DFT results

At the HSE06 level, IrSnS (space group P21/c, monoclinic) shows a ρ of 10.22 g/cm^3, a mean NN distance of 2.422 Å, a lattice parameter a of 6.223 Å, a b lattice parameter of 6.174 Å, a c lattice constant of 6.235 Å and a β angle of the conventional unit cell of 111.5 degrees. At the r2SCAN level, La2VWN4 (space group Pmmm, orthorhombic) ((3,3) superlattice) shows a ρ of 8.407 g/cm^3, a mean NN distance of 2.140 Å, a lattice parameter a of 3.531 Å, a b lattice parameter of 5.643 Å, a c lattice constant of 16.91 Å and a mean separation ⟨d⟩ between tungsten and its 4 closest neighbors of 2.009 Å. At the PBEsol level, Ni6MnBi (space group Fm-3m, cubic) ((1,1) superlattice) shows a ρ of 10.53 g/cm^3, a mean NN distance of 2.580 Å, a lattice parameter a of 7.296 Å, a mean separation ⟨d⟩ between bismuth and its 12 closest neighbors of 2.580 Å and a mean separation ⟨d⟩ between manganese and its 12 closest neighbors of 2.580 Å. At the r2SCAN+rVV10 level, SnPbO2 (space group Pma2, orthorhombic) ((1,1) superlattice) shows a ρ of 8.101 g/cm^3, a mean NN distance of 2.145 Å, a lattice parameter a of 4.546 Å, a b lattice parameter of 5.538 Å, a c lattice constant of 5.829 Å and a mean separation ⟨d⟩ between lead and its 4 closest neighbors of 2.365 Å. At the r2SCAN level, Ru3As2 (space group P-3m1) shows a ρ of 9.846 g/cm^3, a mean NN distance of 2.420 Å, a lattice parameter a of 3.959 Å, a c lattice constant of 5.630 Å and a mean separation ⟨d⟩ between arsenic and its 7 closest neighbors of 2.488 Å. At the r2SCAN level, CoIr2PdSi2Ge2 (space group P1) (2 + 2 superlattice) shows a ρ of 10.86 g/cm^3, a mean NN distance of 2.367 Å, a lattice parameter a of 5.461 Å, a b lattice parameter of 6.188 Å, a c lattice constant of 6.802 Å and a mean separation ⟨d⟩ between germanium and its 6 closest neighbors of 2.540 Å. At the r2SCAN level, Ni3Li (space group Pm-3m, cubic) shows a ρ of 7.194 g/cm^3, a mean NN distance of 2.463 Å, a lattice parameter a of 3.483 Å and a mean separation ⟨d⟩ between nickel and its 12 closest neighbors of 2.463 Å. According to r2SCAN, AgAuIn4 (space group P-6m2, hexagonal) ((3,3) superlattice) has a ρ of 9.260 g/cm^3, a mean NN distance of 2.870 Å, a lattice parameter a of 3.460 Å, a c lattice constant of 39.65 Å, a mean separation ⟨d⟩ between silver and its 6 closest neighbors of 2.903 Å and a mean separation ⟨d⟩ between gold and its 6 closest neighbors of 2.837 Å. At the r2SCAN level, V2InC (space group P63/mmc) shows a ρ of 7.156 g/cm^3, a mean NN distance of 2.250 Å, a lattice parameter a of 3.009 Å, a c lattice constant of 13.54 Å and a mean separation ⟨d⟩ between indium and its 12 closest neighbors of 2.958 Å. According to r2SCAN, ordered Ru2Si0.5Ge0.5 (space group P21/c, monoclinic) ((2,2) superlattice) has a ρ of 10.46 g/cm^3, a mean NN distance of 2.444 Å, a lattice parameter a of 8.106 Å, a b lattice parameter of 7.463 Å, a c lattice constant of 5.303 Å and a β angle of the conventional unit cell of 90.00 degrees. According to r2SCAN+D3(BJ), AgAuO2 (space group P2/m, monoclinic) ((1,1) superlattice) has a ρ of 9.786 g/cm^3, a mean NN distance of 2.030 Å, a b lattice parameter of 3.047 Å, a mean separation ⟨d⟩ between gold and its 2 closest neighbors of 2.030 Å and a mean separation ⟨d⟩ between silver and its 2 closest neighbors of 2.039 Å. At the PBEsol level, TlRbLi2TeSe (space group Pm, monoclinic) ((4,4) superlattice) shows a ρ of 5.186 g/cm^3, a mean NN distance of 2.869 Å, a lattice parameter a of 7.655 Å, a b lattice parameter of 4.614 Å, a c lattice constant of 18.50 Å and a β angle of the conventional unit cell of 90.42 degrees.